4H-carborundum, complex formed by Cl incorporated on the C sublattice and the Si vacancy (Cl(C)–V(Si)), 4H polytype, charge state +1, S = 1, at the hexagonal Si and quasi-cubic C sites, approximately Cs symmetry by r2SCAN on HSE06 geometries → total net spin on carbon atoms 1.90 electrons, total net spin on chlorine atoms 0.02 electrons, total net spin on silicon atoms 0.08 electrons